We ran r²SCAN+rVV10 on KGeTe3 (001) in #2 (13.0 Å thin film) and found that its ionization potential is 3.85 eV.
When Ag2K2GeS4 (001) in #70 (5.2 Å thin film) is calculated with r²SCAN, the ionization potential is 5.25 eV.
When AuKCl2 (100) in #12 (4.1 Å thin film) is calculated with GAM, the ionization potential is 6.20 eV.
We ran HSE12 on the (010) surface of Al3BNP3 in Cm (8.7 Å film) and found that its ionization potential is 5.80 eV.
We ran PBEsol on Al4GaAs5 (100) in #119 (6.0 Å thin film) and found that its ionization potential is 5.30 eV.
When SnPb3O6 (11-20) in #148 (5.9 Å thin film) is calculated with r²SCAN, the ionization potential is 5.26 eV.
When a (10-10)-oriented surface of strontium telluride (SrTe) in #194 (11.9 Å thin film) is calculated with LDA, the ionization potential is 5.33 eV.
We ran r²SCAN on SnCdNaKS4 (100) in #82 (7.0 Å thin film) and found that its ionization potential is 6.31 eV.
We ran LDA on CsCl2 (110) in #139 (10.0 Å thin film) and found that its ionization potential is 6.18 eV.
When a neutral Se vacancy in a sheet of VSe2H (48-atom cell) is calculated with HSE06, the ionization potential is 5.59 eV.
We ran r²SCAN on Al3Ga2PAs4 (100) in #44 (8.0 Å thin film) and found that its ionization potential is 5.52 eV.
When SnGe5 (010) in #11 (H-terminated 8.2 Å slab) is calculated with LDA, the ionization potential is 4.54 eV.
We ran N12-SX on a (100)-oriented surface of magnesium selenate (MgSeO4) in #82 (13.5 Å thin film) and found that its ionization potential is 9.84 eV.
When a sheet of W2STe3 in Pm (1 layer) is calculated with rev-vdW-DF2 (remark: doubtful), the ionization potential is 4.91 eV.
When a (11-20) film of PbSnTe2 (about 9 Å thick ({110} on the underlying cubic axes), with S for the outermost Te) is calculated with HISS, the ionization potential is 4.80 eV.
We ran LDA on Cd3MgS3Se (11-20) in #156 (4.1 Å thin film) and found that its ionization potential is 6.36 eV.